First-principles data

Within r2SCAN, La2AlTe in R-3m, No. 166 is found to have a density of 5.316 g/cm³, a mean distance to the nearest neighbour of 3.236 Å, a lattice constant a of 4.372 Å, a lattice constant c of 24.48 Å and a mean distance from the Al site to its 6 nearest neighbours of 3.226 Å.
Within PBEsol, RuNiPtIn in F-43m is found to have a density of 13.25 g/cm³, a mean distance to the nearest neighbour of 2.674 Å, a lattice constant a of 6.175 Å and a mean distance from the In site to its 8 nearest neighbours of 2.674 Å.
Within PBEsol, Dy3Zn3Si2Ge in P-62m, No. 189 is found to have a density of 7.968 g/cm³, a mean distance to the nearest neighbour of 2.699 Å, a lattice constant a of 6.818 Å, a lattice constant c of 4.206 Å and a mean distance from the Zn site to its 12 nearest neighbours of 2.976 Å.
Within r2SCAN, NbW2CoAl2 in Pmma, No. 51 is found to have a density of 10.79 g/cm³, a mean distance to the nearest neighbour of 2.576 Å, a lattice constant a of 4.171 Å, a lattice constant b of 3.422 Å, a lattice constant c of 12.37 Å and a mean distance from the W site to its 14 nearest neighbours of 2.911 Å.
Within r2SCAN, Fr4HgP2 in R-3m, No. 166 is found to have a density of 5.773 g/cm³, a mean distance to the nearest neighbour of 3.135 Å, a lattice constant a of 6.330 Å, a lattice constant c of 28.72 Å and a mean distance from the Hg site to its 2 nearest neighbours of 2.399 Å.
MgZn3Hg2S6 in P1, No. 1 was studied in HSE06, where its density equals 5.067 g/cm³, its mean distance to the nearest neighbour equals 2.392 Å, its lattice constant a equals 6.497 Å, its lattice constant b equals 6.883 Å, its lattice constant c equals 6.886 Å and its mean distance from the Mg site to its 4 nearest neighbours equals 2.442 Å.
Mn2CoIn in F-43m, No. 216 (+1.2% biaxial strain in the (001) plane) was studied in PBEsol (remark: doubtful), where its density equals 8.807 g/cm³, its mean distance to the nearest neighbour equals 2.590 Å, its shortest distance from Co to its first shell of neighbours equals 2.590 Å, its longest distance from Co to its first shell of neighbours equals 2.590 Å and its strain normal to the (001) plane equals -1.549 %.
Within r2SCAN, AlCo5Ni4 in P3m1, No. 156 is found to have a density of 8.463 g/cm³, a mean distance to the nearest neighbour of 2.440 Å, a lattice constant a of 2.517 Å, a lattice constant c of 19.91 Å and a mean distance from the Al site to its 12 nearest neighbours of 2.492 Å.